* potassium thallium sulfide KTlS₅ in Cm, No. 8: r²SCAN (remark: without LO-TO splitting) highest phonon wavenumber at q = 0 (without LO–TO splitting) 494 1/cm
* CuGaAl intermetallic in I4mm, No. 107: MACE-MPA-0 (machine-learned potential) (remark: without LO-TO splitting) highest phonon wavenumber at q = 0 (without LO–TO splitting) 207 1/cm
* Mo₆RuCo intermetallic in Pm-3, No. 200: PBEsol (remark: without LO-TO splitting) highest phonon wavenumber at q = 0 (without LO–TO splitting) 294 1/cm
* Ir₇Ga intermetallic in Fm-3m, No. 225: HSE06 (remark: without LO-TO splitting) highest phonon wavenumber at q = 0 (without LO–TO splitting) 220 1/cm
* TaVNbRu intermetallic in P4mm, No. 99: r²SCAN (remark: without LO-TO splitting) highest phonon wavenumber at q = 0 (without LO–TO splitting) 281 1/cm
* MgYZn₂In intermetallic in I-4m2, No. 119: r²SCAN (remark: without LO-TO splitting) highest phonon wavenumber at q = 0 (without LO–TO splitting) 260 1/cm
* Pd2PtAu in P4/mmm: r²SCAN (remark: without LO-TO splitting) highest phonon wavenumber at q = 0 (without LO–TO splitting) 192 1/cm
* IrIn2 in C2/m, +3% biaxial strain in the (001) plane: r²SCAN (remark: without LO-TO splitting) highest phonon wavenumber at q = 0 (without LO–TO splitting) 172 1/cm
* RbLi₅Bi₂ intermetallic in P3m1, No. 156: HSE06 (remark: without LO-TO splitting) highest phonon wavenumber at q = 0 (without LO–TO splitting) 433 1/cm
* AgCu₂PS₄ in Pmn2₁, No. 31, under uniaxial strain of +0.8% in the [010] direction: r²SCAN (remark: without LO-TO splitting) highest phonon wavenumber at q = 0 (without LO–TO splitting) 500 1/cm
* ottemannite S₃Sn₂ in Pnma, No. 62, (001) biaxial strain, ε = -1.5%: rVV10 (remark: without LO-TO splitting) highest phonon wavenumber at q = 0 (without LO–TO splitting) 296 1/cm
* barium lutetium oxide Ba₃Lu₄O₉ in R32, No. 155, (0001) biaxial strain, ε = -1%: r²SCAN (remark: without LO-TO splitting) highest phonon wavenumber at q = 0 (without LO–TO splitting) 703 1/cm
* RbCd4P2As in R-3m, +1% biaxial strain in the (0001) plane: MACE-MPA-0 (machine-learned potential) (remark: without LO-TO splitting) highest phonon wavenumber at q = 0 (without LO–TO splitting) 243 1/cm
* D019 WCo3 in P63/mmc, -3% uniaxial strain along [0001], other dimensions held: EAM (force field) (remark: without LO-TO splitting) highest phonon wavenumber at q = 0 (without LO–TO splitting) 333 1/cm
* rocksalt SSc in Fm-3m, No. 225, under uniaxial strain of +3.6% in the [110] direction: HSE06 (remark: without LO-TO splitting) highest phonon wavenumber at q = 0 (without LO–TO splitting) 332 1/cm
* MgZr3 in P-6m2: EAM (force field) (remark: without LO-TO splitting) highest phonon wavenumber at q = 0 (without LO–TO splitting) 291 1/cm